GaCuMg4 (I422), (110) plane strained biaxially by +1.6% | GGA-PBEsol (remark: doubtful) | ΔE vs. the undeformed cell 2.772 meV per atom
Zn3Be2S5 (R3m), uniaxial strain ∥ [0001]: -1.2% | PET-OMAD-S+D3(BJ) (machine-learned potential) | ΔE vs. the undeformed cell 1.165 meV per atom | uniaxial stress (tension positive) -1.826 GPa
Ti2LaNaO6 (P4/mmm), (100) plane strained biaxially by -2% | r²SCAN | ΔE vs. the undeformed cell 13.04 meV per atom | avg. in-plane stress (+ = tension) -8.982 GPa
InAl5P3Sb3 (P3m1), -1.6% biaxial strain in the (0001) plane | mBEEF | ΔE vs. the undeformed cell 6.092 meV per atom | avg. in-plane stress (+ = tension) -2.360 GPa